Calculated properties

aqueous [Ni(H2O)6]³⁺, octahedral, doublet by B3LYP-D4/C-PCM with no outer waters => O–H distance for the bond involving the most positive hydrogen atom 0.979 angstrom, ZPE 407.7 kJ/mol, number of atoms directly bonded to the nickel atom 6
[Mn(NH3)2(OH)(H2O)2]+ in water, trigonal bipyramidal, sextet by B3LYP-D4/C-PCM with no outer waters => O–H distance for the bond involving the most positive hydrogen atom 0.971 angstrom, ZPE 351.9 kJ/mol, number of atoms directly bonded to the manganese atom 5
neutral complex [MoO2F(OH)(H2O)2] in water, distorted octahedral structure, 2S + 1 = 1 by B3LYP-D4/C-PCM with no outer waters => O–H distance for the bond involving the most positive hydrogen atom 0.972 angstrom, ZPE 185.5 kJ/mol, number of atoms directly bonded to the molybdenum atom 6
[VF3(H2O)3]+ in water, spin-1/2 octahedral complex by B3LYP-D4/C-PCM with no outer waters => O–H distance for the bond involving the most positive hydrogen atom 0.975 angstrom, ZPE 214.9 kJ/mol, number of atoms directly bonded to the vanadium atom 6
aqueous-phase [MoO2F3(H2O)]−, distorted octahedral structure, 2S + 1 = 1 by B3LYP-D4/C-PCM with no outer waters => O–H distance for the bond involving the most positive hydrogen atom 0.971 angstrom, ZPE 95.7 kJ/mol, number of atoms directly bonded to the molybdenum atom 6
aqueous-phase [NiCl2(OH)(H2O)3]−, octahedral triplet, two unpaired electrons by B3LYP-D4/C-PCM with no outer waters => O–H distance for the bond involving the most positive hydrogen atom 0.971 angstrom, ZPE 229.7 kJ/mol, number of atoms directly bonded to the nickel atom 6
[Cu(C2H8N2)(H2O)3]²⁺ complex in water, square pyramidal, doublet, ligand bound by 2 amine N; ligand, in any protonation state: ethylenediamine by B3LYP-D4/C-PCM with no outer waters => O–H distance for the bond involving the most positive hydrogen atom 0.972 angstrom, ZPE 495.6 kJ/mol, number of atoms directly bonded to the copper atom 5
aqueous-phase [RuF3(H2O)3]−, geometry: octahedral, multiplicity: 1 by B3LYP-D4/C-PCM with no outer waters => O–H distance for the bond involving the most positive hydrogen atom 0.971 angstrom, ZPE 207.6 kJ/mol, number of atoms directly bonded to the ruthenium atom 6
[Zn(C2H3O3)(H2O)4]+ in water, octahedral, singlet, ligand bound by 1 alcohol OH and 1 carboxyl O, protonated at coordinated alcohol O; ligand, in any protonation state: glycolate by B3LYP-D4/C-PCM with no outer waters => O–H distance for the bond involving the most positive hydrogen atom 0.971 angstrom, ZPE 403.3 kJ/mol, number of atoms directly bonded to the zinc atom 6
[Ni(C6H5N3)(H2O)5]²⁺ complex in water, octahedral, triplet, ligand bound by 1 ring N, protonated at ring N; ligand, in any protonation state: benzotriazole by B3LYP-D4/C-PCM with no outer waters => O–H distance for the bond involving the most positive hydrogen atom 0.971 angstrom, ZPE 610.9 kJ/mol, number of atoms directly bonded to the nickel atom 6
[NiF4(H2O)2]²⁻(aq), distorted octahedral, triplet by B3LYP-D4/C-PCM with no outer waters (remark: a species may have a lower form) => O–H distance for the bond involving the most positive hydrogen atom 0.970 angstrom, ZPE 142.7 kJ/mol, number of atoms directly bonded to the nickel atom 6
aqueous [Cr(OH)2(H2O)4]⁺, octahedral, quartet by B3LYP-D4/C-PCM with no outer waters => O–H distance for the bond involving the most positive hydrogen atom 0.973 angstrom, ZPE 328.7 kJ/mol, number of atoms directly bonded to the chromium atom 6
aqueous species Cr(H2O)6³⁺, S = 3/2 state in an octahedral environment by B3LYP-D4/C-PCM with no outer waters => O–H distance for the bond involving the most positive hydrogen atom 0.974 angstrom, ZPE 400.4 kJ/mol, number of atoms directly bonded to the chromium atom 6
neutral complex [Sn(C5H7O2)(OH)3(H2O)] in water, distorted octahedral, singlet, ligand bound by 2 carbonyl O; ligand, in any protonation state: acetylacetonate by B3LYP-D4/C-PCM with no outer waters => O–H distance for the bond involving the most positive hydrogen atom 0.973 angstrom, ZPE 459.6 kJ/mol, number of atoms directly bonded to the tin atom 6
C6H13NO4 dissolved in water, singlet, protonated at alcohol O ×2 and amine N; ligand, in any protonation state: bicinate by B3LYP-D4/C-PCM with no outer waters => O–H distance for the bond involving the most positive hydrogen atom 0.969 angstrom, ZPE 537.3 kJ/mol
[SrCl(H2O)7]+ in water, geometry: square antiprism, spin state: singlet by B3LYP-D4/C-PCM with no outer waters => O–H distance for the bond involving the most positive hydrogen atom 0.970 angstrom, ZPE 431.9 kJ/mol, number of atoms directly bonded to the strontium atom 8